Task: estimate the r2SCAN+rVV10//rev-vdW-DF2 result for the reaction TiCpCl3* + Al* → TiCpCl2* + AlCl* on Al-terminated Al3Ti(110) (remark: this method puts whole depositions too far uphill; may include the slab's own magnetism).
Answer: ΔEr (each adsorbed species calculated separately) -1.22 eV

Q: What does RPBE//r2SCAN+rVV10 give for the reaction N-SiH2I* + NH3 → N-SiH2(NH2)* + HI (co-reactant's ligand exchange; following N-H* + SiH2I2 → N-SiH2I* + HI; the grafted Si is bonded to one NH of the surface) on beta-Si3N4 (0001) surface, 6.0 NH2/nm² + 6.0 NH/nm² (in-plane supercell area 1.50 nm²) (remark: r2SCAN+rVV10 missed its lab check on barriers)?
A: The activation energy from the adsorbed state is 0.46 eV, the ΔE‡ measured from the infinitely separated reactants is 0.46 eV, the activation energy of the reverse reaction starting from the adsorbed products is 0.35 eV and the overall energy barrier including desorption (largest rise from any state to a later one) is 0.51 eV.